amorphous InGaZnO4, Ga atom (with a share of the trapped electrons; neighbours O at 1.92, 1.93 and 2.00 Å; H at 1.96 Å; nearest metal Ga at 2.49 Å; 1.47 Å from the defect) at an O vacancy holding one H (charge -1; as H on metal; the missing O was bonded to 2 Ga and 1 Zn; nearest metals Ga at 1.5 Å, Ga at 1.5 Å, Zn at 2.0 Å, Zn at 3.8 Å and In at 3.8 Å)
functional: LAK on r2SCAN geometries
remark: such values missed their lab check; a learned potential made the glass; metals trap two of the electrons, and in HSE06 such forms are almost never as stable as charge +1
⁷¹Ga quadrupole coupling C_Q (eQV_zz/h): -17.5 MHz
electric field gradient asymmetry parameter: 0.40

cubic carbon (C) (Fd-3m), H_i–Mg_C center, net spin 2 μB at charge +1 and 1 μB at charge 0
functional: hybrid DFT (HSE06)
remark: such values missed their lab check
reorganization energy in charge state +1, from the optimized geometry of charge state 0: 0.18 eV
dimensionless Huang–Rhys coupling constant S for the defect relaxing in charge state +1 from its charge 0 geometry: 3.1
effective phonon frequency ħΩ for charge state +1 in the +1/0 configuration coordinate diagram: 59 meV
reorganization energy in charge state 0, from the optimized geometry of charge state +1: 0.18 eV
dimensionless Huang–Rhys coupling constant S for the defect relaxing in charge state 0 from its charge +1 geometry: 2.9
effective phonon frequency ħΩ for charge state 0 in the +1/0 configuration coordinate diagram: 61 meV

cassiterite (stannic oxide), Os_Sn, charge +3, spin 1/2, about D2h symmetry, nucleus: Sn with 6 O at 2.03 to 2.18 Å, 3.24 Å from the atom with the most spin, mean of 2 alike
functional: DD-PBE0 on HSE06 geometries
atomic spin population (Voronoi partitioning): 0.019 electrons

tetragonal (P42/nmc) Hf0.75Zr0.25O2 doped with 3.12 at.% Si (cation basis), stress-free, one quasi-random Hf23Zr8SiO64 cell
functional: hybrid DFT (HSE06)
remark: the same calculation in r2SCAN+rVV10 missed its lab check; the tetragonal cell is distorted, and is tetragonal only on average; functionals disagree widely
mean static dielectric constant at fixed strain: 28.3
lowest eigenvalue of the clamped static dielectric tensor: 18.2
intermediate principal low-frequency dielectric constant at constant strain, ionic plus electronic: 30.9
highest principal static relative permittivity at constant strain: 35.7

amorphous 2:3:1 indium-gallium-zinc oxide, O atom (bonded to 1 In, 1 Ga and 2 Zn; 3.19 Å from the defect) at interstitial H (charge -1; as a hydroxyl; nearest metals Ga at 2.4 Å, Ga at 2.8 Å, Zn at 2.8 Å, In at 2.9 Å and In at 3.1 Å)
functional: DFT (r2SCAN)
remark: such values missed their lab check; a learned potential made the glass; it may ionize in a larger cell; metals trap two of the electrons, and in HSE06 such forms are almost never as stable as charge +1; includes a lasting rearrangement of the glass
¹⁷O quadrupolar coupling constant C_Q: -4.93 MHz
electric field gradient asymmetry parameter: 0.39

Si–F bond cleavage in Si(OH)3-F by H2O in aqueous solution, 4 further explicit waters, in pure water, associative path
functional: PBE0-D3(BJ)/SMD//B3LYP-D4
remark: this method missed its lab check; the change with temperature is unreliable
log₁₀(k_TST/s⁻¹) per bond (pure H₂O, 80 °C): 0.8
log₁₀(k_TST/s⁻¹) per bond (pure H₂O, 160 °C): 1.1

single-layer WSe2 stacked on polar single-layer Ga2Se3 with the α-In2Se3 structure, 2×2 on √3×√3 cells, rotated by 30°, the polar layer strained to fit, the polar layer's dipole towards WSe2, which lies on its fourfold side
functional: r2SCAN+rVV10
remark: not checked against measurements
voltage of the top-side vacuum with respect to the bottom-side vacuum: 1.220 V

clean AlN(10-10) surface, reaction NH3(g) → NH2* + H* (dissociative adsorption; NH2 goes to the Al atom and H to the N atom) at two top atoms that face each other across a trough (bare Al and bare N), 1.23 nm² cell
functional: ωB97M-V//r2SCAN+rVV10
remark: r2SCAN+rVV10 missed its lab check on barriers
forward reaction barrier from the adsorbed state: 0.24 eV
energy of the transition state above the separated reactants: -1.65 eV
reverse barrier: 0.41 eV

adsorbate-free Cu(100), F atom (bonded to 2 Cu of the surface; one of 2 alike) of reacted NF3 (split into FN (on Cu) and 2 × F (on Cu)), coverage 0.99 per nm²
functional: r2SCAN on r2SCAN+rVV10 geometries
remark: other products may be lower
ground-state QTAIM charge of F: -0.69 e
final-state partial charge on F from Bader analysis, including the charge of the core hole: -0.04 e
number of electrons gained by the adsorbate on core-hole formation from Bader analysis, which overestimates the charge transfer: 0.40

the gas-phase oxidative addition Ir(CH2CHCH2)(CO)3 + H2 → IrH2(CH2CHCH2)(CO)3
functional: CCSD(T)//ωB97X-D3(BJ)
remark: the same calculation in ωB97M-V missed its lab check on transition metals' reaction enthalpies
Δ_rH(298 K): -10.8 kJ/mol

a-Al2O3/a-SiO2 stack, O vacancy with added H (charge +1; 1.1 Å into the amorphous Al2O3 from the interface; nearest its centre are H at 0.0 Å, Al at 1.7 Å and Al at 1.9 Å) in a stack
functional: PBEsol on HSE06 geometries
remark: atoms' shifts narrowly missed their lab check; one small model of the interface
change in initial-state Al 2p binding energy caused by the defect at one atom 1.7 Å from its centre: 0.75 eV
change in initial-state Al 2p binding energy caused by the defect at one atom 1.9 Å from its centre: 1.08 eV
defect-induced ΔE_B(O 1s) (initial state, one atom 2.5 Å from the defect center, lower of 2 distinct values there): 0.65 eV
defect-induced O 1s XPS binding energy shift in the initial-state approximation for the one atom of the higher-valued of 2 types located 2.5 Å from the center of the defect: 0.74 eV
change in initial-state O 1s binding energy caused by the defect at one atom 2.6 Å from its centre: 1.03 eV
defect-induced initial-state Al 2p binding-energy shift averaged over 2 atoms 2.6 Å from the defect center: 0.56 eV

cubic boron arsenide, H_i, net spin 0 μB at charge +1 and 1 μB at charge 0
functional: HISS + one-dimensional multiphonon theory with HSE06 coupling
remark: from an extrapolated curve; other routes probably dominate; such values missed their lab check badly, and real capture can be far faster
electron capture cross section by direct multiphonon emission at 300 K for the defect in charge state +1: 1.7e-21 cm²